Calculated properties

Task: estimate the CCSD(T)//ωB97X-D3(BJ) result for the electron-induced heterolytic cleavage Si₂HCl₅ → Si(SiCl₃)Cl₂⁺ + H⁻ in the gas phase (parent molecule: pentachlorodisilane) (remark: not checked against measurements).
Answer: thermochemical threshold E_th(0 K) 10.59 eV

Task: estimate the PBE0-D3(BJ)//ωB97X-D3(BJ) result for ion-pair production in the gas phase (e + ZnCl₂(AsH₃) → AsH₃⁺ + ZnCl₂⁻ + e) (remark: not checked against measurements).
Answer: thermochemical threshold E_th(0 K) 8.90 eV

Task: estimate the ωB97M-V//ωB97X-D3(BJ) result for dissociative electron capture by gaseous Mo(O)H₂ to give Mo(O)H + H⁻ (remark: not checked against measurements).
Answer: thermochemical threshold E_th(0 K) 2.22 eV

Task: estimate the r2SCAN-D4//ωB97X-D3(BJ) result for the gas-phase ion-pair formation e⁻ + SnH2(SiH3) → SnH2⁺ (as loosely held pieces) + SiH3⁻ + e⁻ (remark: not checked against measurements).
Answer: thermochemical threshold E_th(0 K) 8.32 eV

Q: What does r2SCAN-D4//ωB97X-D3(BJ) give for the gas-phase dissociative electron attachment e⁻ + AlEtCl2 → AlEtCl⁻ + Cl (remark: not checked against measurements)?
A: The thermochemical threshold E_th(0 K) is 3.67 eV.

Q: What does B2GP-PLYP-D3(BJ)//ωB97X-D3(BJ) give for the gas-phase dissociative ionization e⁻ + SnMe(CF3) → Sn(CF3) + CH3⁺ + 2 e⁻ (remark: not checked against measurements)?
A: The thermochemical threshold E_th(0 K) is 12.15 eV.

Task: estimate the ωB97M-V//ωB97X-D3(BJ) result for Fe(allyl)(g) + e⁻ → Fe(g) + allyl⁻(g) (remark: not checked against measurements; a ground state's spin is unsure).
Answer: thermochemical threshold E_th(0 K) 0.60 eV

Q: What does r2SCAN-D4//ωB97X-D3(BJ) give for the reaction RuO₂(OH)₂(g) + e⁻ → RuO₂(OH)⁺(g) + OH⁻(g) + e⁻ (remark: not checked against measurements)?
A: The thermochemical threshold E_th(0 K) is 11.26 eV.

Task: estimate the r2SCAN-D4//ωB97X-D3(BJ) result for the gas-phase dissociative ionization e⁻ + Br2 → Br⁺ + Br + 2 e⁻ (parent molecule: bromine).
Answer: thermochemical threshold E_th(0 K) 13.80 eV

Task: estimate the ωB97M-V//ωB97X-D3(BJ) result for the gas-phase dissociative electron attachment e⁻ + GeMe3(NC4H8) → GeMe2(NC4H8)⁻ + CH3 (ligand: pyrrolidino) (remark: not checked against measurements).
Answer: thermochemical threshold E_th(0 K) 1.94 eV

Q: What does PBE0-D3(BJ)//ωB97X-D3(BJ) give for the gas-phase ion-pair formation e⁻ + Ru(MeCp)(NH2) → Ru(MeCp)⁺ + NH2⁻ + e⁻ (remark: not checked against measurements)?
A: The thermochemical threshold E_th(0 K) is 8.92 eV.

Task: estimate the ωB97M-V//ωB97X-D3(BJ) result for the gas-phase dissociative ionization e⁻ + c-C3H6 → C3H5 (SMILES [CH]1CC1) + H⁺ + 2 e⁻ (parent molecule: cyclopropane).
Answer: thermochemical threshold E_th(0 K) 18.06 eV

Task: estimate the CCSD(T)//ωB97X-D3(BJ) result for dissociative electron attachment to gas-phase RuCl(CO) yielding Ru(CO)⁻ + Cl (remark: not checked against measurements; a ground state's spin is unsure; spin-contaminated).
Answer: thermochemical threshold E_th(0 K) 2.30 eV

Task: estimate the PBE0-D3(BJ)//ωB97X-D3(BJ) result for the gas-phase dissociative ionization e⁻ + borazine → H5B3N3⁺ (SMILES [B]1NBNBN1) + H + 2 e⁻ (remark: not checked against measurements).
Answer: thermochemical threshold E_th(0 K) 11.20 eV

Task: estimate the ωB97M-V//ωB97X-D3(BJ) result for the gas-phase dissociative electron attachment e⁻ + SiH3F → SiH2F⁻ + H (remark: not checked against measurements).
Answer: thermochemical threshold E_th(0 K) 2.46 eV

Task: estimate the ωB97M-V//ωB97X-D3(BJ) result for the gas-phase dissociative electron attachment e⁻ + GaMe2(NEt2) → GaMe(NEt2)⁻ + CH3 (remark: not checked against measurements).
Answer: thermochemical threshold E_th(0 K) 1.99 eV

Q: What does PBE0-D3(BJ)//ωB97X-D3(BJ) give for the gas-phase dissociative electron attachment e⁻ + HfF4(OMe2) → HfF3(OMe2)⁻ + F (remark: not checked against measurements)?
A: The thermochemical threshold E_th(0 K) is 6.33 eV.

Q: What does B2GP-PLYP-D3(BJ)//ωB97X-D3(BJ) give for the gas-phase dissociative ionization e⁻ + Te(NHMe)2 → Te(NHMe) + NHMe⁺ (rearranged) + 2 e⁻ (remark: not checked against measurements)?
A: The thermochemical threshold E_th(0 K) is 7.96 eV.

Task: estimate the r2SCAN-D4//ωB97X-D3(BJ) result for the gas-phase EI fragmentation YBr₃ + e⁻ → [YBr₂]⁺ + Br + 2e⁻ (remark: not checked against measurements).
Answer: thermochemical threshold E_th(0 K) 11.18 eV

Task: estimate the r2SCAN-D4//ωB97X-D3(BJ) result for the gas-phase dissociative electron attachment e⁻ + Mn(MeCp)(CO)3 → Mn(MeCp)(CO)2⁻ + CO (remark: not checked against measurements; the double hybrid and the other functionals disagree).
Answer: thermochemical threshold E_th(0 K) 0.88 eV

Q: What does CCSD(T)//ωB97X-D3(BJ) give for the gas-phase dissociative electron attachment e⁻ + LiCp → Li + Cp⁻ (remark: not checked against measurements)?
A: The thermochemical threshold E_th(0 K) is 1.88 eV.

Task: estimate the PBE0-D3(BJ)//ωB97X-D3(BJ) result for the gas-phase dissociative ionization e⁻ + InCl2(OEt) → InCl2 + OEt⁺ (rearranged) + 2 e⁻ (remark: not checked against measurements).
Answer: thermochemical threshold E_th(0 K) 9.07 eV

Task: estimate the ωB97M-V//ωB97X-D3(BJ) result for dissociative electron capture by gaseous CFClBrI to give CFBrI + Cl⁻ (remark: not checked against measurements).
Answer: thermochemical threshold E_th(0 K) -0.39 eV

Q: What does CCSD(T)//ωB97X-D3(BJ) give for the gas-phase ion-pair formation e⁻ + AlMe2(OEt) → AlMe2⁺ + OEt⁻ + e⁻ (remark: not checked against measurements)?
A: The thermochemical threshold E_th(0 K) is 9.60 eV.